Simulation summary

PtCu<sub>2</sub>Te (platinum copper telluride) [#82] by r2SCAN -> density 10.92 g/cm³, energy above competing phases 273 meV/atom, cohesive energy 3.90 eV/atom, states at Fermi level 0.35 per eV per atom
Cs<sub>2</sub>HfTe<sub>3</sub> (cesium hafnium telluride) [#46] by PBE -> density 5.31 g/cm³, energy above competing phases -85 meV/atom, cohesive energy 3.53 eV/atom